First-principles data

ordered HfZr0.5Ti0.5N (010) (No. 38), 15.0 Å thick by DFT (LDA) (remark: doubtful: it includes the strain energy of another functional's geometry) → specific surface energy 2.7 J m⁻²
HgZn2S3 (100) (No. 44), 7.8 Å thick by Stillinger-Weber (force field) → specific surface energy 1.0 J m⁻²
SrMoF6 (110) (No. 225), 9.2 Å thick by DFT-PBEsol → specific surface energy 0.4 J m⁻²
polar orthorhombic ZrO2 (110), 10.9 Å thick by DFT-PBEsol → specific surface energy 1.5 J m⁻² [observed: ZrO2 (monoclinic, P21/c): mean surface energy 2.9 J/m² (surface enthalpy, hydrated surface, averaged over facets, calorimetry on nanoparticles)]
Pb4SnTe5 (100) (No. 139), 4.5 Å thick by DFT-PBEsol → specific surface energy 0.3 J m⁻²
LiNbO3-type MgSnO3 (11-20), 7.9 Å thick by rigid-ion Morse (force field) → specific surface energy 2.0 J m⁻²
In4SbSe3 (I4/mmm), (100) surface, 8.8 Å film by PET-MAD-S 1.6 (machine-learned potential) → specific surface energy 0.3 J m⁻²
La2InGa (P4/mmm), (110) surface, 8.0 Å film by PET-OMat-S (machine-learned potential) → specific surface energy 0.7 J m⁻²
Hf2CSi (P63/mmc), (11-20) surface, 4.9 Å film by HISS (remark: doubtful: it includes the strain energy of another functional's geometry) → specific surface energy 2.5 J m⁻²
SnAu (Pm-3m), (110) surface, 9.9 Å film by PBEsol+D3(BJ) (remark: doubtful: it includes the strain energy of another functional's geometry) → specific surface energy 1.1 J m⁻²
Pt (001), 9.8 Å thick by EAM (force field) → specific surface energy 1.7 J m⁻² [observed: Pt (Fm-3m): mean surface energy 2.28 J/m² (at the melting point)]
rutile SnO2 (101) (No. 136), 10.7 Å thick by HSE12 (remark: doubtful: it includes the strain energy of another functional's geometry) → specific surface energy 1.7 J m⁻²
NiSnSb (R-3m), (0001) surface, 21.1 Å film by r²SCAN+rVV10 (remark: doubtful: it includes the strain energy of another functional's geometry) → specific surface energy 0.6 J m⁻²
NiCu2Al2 (010) (No. 8), 7.1 Å thick by MACE-MPA-0 (machine-learned potential) → specific surface energy 1.6 J m⁻²
Zr2VC (P63/mmc), (11-20) surface, 4.8 Å film by DFT-r2SCAN (remark: doubtful) → specific surface energy 1.9 J m⁻²
GeSiC (100) (No. 109), 10.0 Å thick by DFT-PBEsol → specific surface energy 1.1 J m⁻²